Simulation summary

Fe₃RuPt₄ in #139 by PBEsol (remark: not the ground state) => net moment 1.31 μB/atom